Formula & Space group & Functional & Result \\
\hline
Cu$_2$(OH)$_3$Cl (copper oxychloride) & No. 11 & r²SCAN+U+rVV10 & calculated direct band gap 2.15 eV \\
SbH$_3$C$_2$O$_4$F$_6$ & No. 9 & r²SCAN+rVV10 & V/N 10.8 Å^3/atom \\
O$_7$SrV$_3$ & No. 59 & r²SCAN+U & pressure derivative of the band gap -43.6 meV/GPa; calculated ∂E$_g$/∂(ln V) 1.51 eV; calculated logarithmic volume derivative of the minimum direct bandgap 1.29 eV; normalized volume derivative of the magnetic moment, (V/M)(dM/dV) 0.11; bulk modulus (K) 34.7 GPa \\
La$_2$Pd$_{21}$Si$_6$ & No. 225 & r2SCAN meta-GGA & L* (CIELAB colour) 79; CIE a* 2; CIELAB yellow-blue coordinate b* 8; C* 8 \\